First-principles data

Crystal	Symmetry	Case	lab value	Method	Remark	Result
AlSb(110) surface	F4̄3m	17.6 Å thick layer	bulk AlSb (sphalerite, F-43m): band gap 1.58 eV (300 K, indirect)	PBEsol	-	calculated band gap 0.7 eV
GeSi₄C₄Sn	P3m1	neutral silicon monovacancy (V_Si) (site 1 of 4), calculated in a cell of 30 atoms	-	PBE	-	largest shift of a host atom 0.363 Å
beta-GaAlO₃(100) surface	C2/m	11.8 Å thick layer	-	PBE	-	mean distance to the nearest neighbour 1.863 Å; distance between the film's outermost nuclei 9.964 Å; shortest distance between two atoms 1.824 Å
Al₃BN₄	Cmc2₁	neutral copper at an interstitial site (Cuᵢ), calculated in a cell of 32 atoms	-	PBE	doubtful: the moment doesn't fit the electron count, so bands are partly filled on this k-mesh	net spin moment of the cell 0.782 μB; largest spin moment on one atom 0.044 μB
AlIn₃As₂Sb₂	Fmm2	-	-	PET-OMAD-S+D3(BJ) (machine-learned potential)	-	bulk modulus 54 GPa
AgSiF₆	P1̄	isolated sheet, 1 layer thick	-	PBE+D3	-	work function 8.5 eV
HfSnS₄(110) surface	Imma	10.4 Å thick layer	-	PBE0@PBE	-	calculated band gap 2.7 eV
W₃SiGe₅(010) surface	Fmm2	14.1 Å thick layer	-	r2SCAN	-	work function 4.4 eV